According to PBEsol, AlPt6Ta (P4/mmm) has a N(E) within ~0.4 eV of E_F of 0.308 states/eV per atom.